Simulation summary

Cd substituting for Zn in SrMgZn (space group P-6m2) (1 in 12) was studied in HSE06 hybrid DFT, where its substitutional energy equals -0.26 eV.
Within DFT-LDA, Fe$_3$CuSb$_{12}$ (space group R$\bar{3}$, #148) is found to have an electronic DOS in a window of about ±0.4 eV centered on the Fermi energy of 0.672 states/eV per atom, a spin polarization around the Fermi energy of -26.07 % and a maximum site-projected spin moment of 0.372 Bohr magnetons.
Within r2SCAN meta-GGA, the (100) surface of EuAu$_2$Ge$_2$ (space group I4/mmm, #139) (d$_{slab}$ = 4.4 Å) is found to have an electronic DOS in a window of about ±0.2 eV centered on the Fermi energy of 1.009 states/eV per atom, a spin polarization around the Fermi energy of 45.81 % and a maximum site-projected spin moment of 6.546 Bohr magnetons.
Neutral antisite palladium on the aluminum sublattice ($\mathrm{Pd_{Al}}$) in Pd$_4$In$_3$Al (space group R3, #146) (32-atom cell, chemical potentials of the pure elements) was studied in HSE06 hybrid DFT (remark: doubtful: it includes the strain energy of another functional's geometry), where its E$_f$ equals 1.56 eV.
Within r2SCAN meta-GGA, N substituting for O (3-fold site) in SrCuO2 (space group Cmcm) (1 in 16) is found to have an electronic DOS in a window of about ±0.4 eV centered on the Fermi energy of 0.191 states/eV per atom.
Within HISS, the (100) surface of SrPd$_4$Si$_4$ (space group I4/m, #87) (d$_{slab}$ = 8.3 Å) is found to have a work function φ of 4.28 eV.
Within HSE12s, the (11$\bar{2}$0) surface of InSnBi (space group P3m1, #156) (d$_{slab}$ = 5.1 Å) is found to have a calculated energy gap of 0.00 eV.
Within HSEsol, tin at the indium position ($\mathrm{Sn_{In}}$) in Ca$_8$PtIn$_2$ (space group P$\bar{1}$, #2) (1 out of 6) is found to have an electronic DOS in a window of about ±0.4 eV centered on the Fermi energy of 0.539 states/eV per atom.
Within r2SCAN meta-GGA, Fe$_3$Ni$_3$Pt$_8$In$_2$ (space group Fmm2, #42) is found to have an electronic DOS in a window of about ±0.4 eV centered on the Fermi energy of 0.547 states/eV per atom, a spin polarization around the Fermi energy of -46.18 %, a maximum site-projected spin moment of 3.448 Bohr magnetons and a formation energy referenced to the Pmmm phases of Fe$_3$Pt$_4$In and Ni$_3$Pt$_4$In of -47.94 meV per atom.
Within HSE06 hybrid DFT, FePd$_4$Pt$_4$ (space group C2/m, #12) is found to have a total magnetic moment per atom of 0.75 Bohr magnetons per atom.
Sulfur at the arsenic position ($\mathrm{S_{As}}$) (site 2 of 2) in In$_7$As$_2$Sb$_5$ (space group P1, #1) (1 out of 4) was studied in r2SCAN meta-GGA (remark: doubtful), where its substitutional energy equals -0.07 eV.
Within r2SCAN+D3(BJ), the (10$\bar{1}$0) surface of LaRhIn (space group P$\bar{6}$2m, #189) (d$_{slab}$ = 13.1 Å) is found to have a γ$_{surf}$ of 1.32 J m-2.
Within r2SCAN meta-GGA, the (001) surface of NaCl-type AmP (d$_{slab}$ = 14.0 Å) is found to have an electronic DOS in a window of about ±0.2 eV centered on the Fermi energy of 1.483 states/eV per atom, a spin polarization around the Fermi energy of 99.70 % and a maximum site-projected spin moment of 6.267 Bohr magnetons.
Within PET-OMat-S (machine-learned potential), indium at the tin position ($\mathrm{In_{Sn}}$) (site 2 of 2) in MgSn$_4$Te$_5$ (space group C2/m, #12) (1 out of 12) is found to have a substitutional energy of -0.06 eV.
A neutral C vacancy (next to 6 V) in Zr3V2C5 (space group R-3m) (40-atom cell, from the pure elements) was studied in mBEEF (remark: doubtful: it includes the strain energy of another functional's geometry), where its E$_f$ equals -0.39 eV.
Nickel at the silicon position ($\mathrm{Ni_{Si}}$) (site 3 of 3) in La$_2$RhPt$_3$Si$_4$ (space group P$\bar{4}$m2, #115) (25% Ni doping) was studied in r2SCAN meta-GGA (remark: doubtful: the average over energy may be far from the value at the Fermi level itself, and can even change the other way), where its electronic DOS in a window of about ±0.4 eV centered on the Fermi energy equals 0.542 states/eV per atom.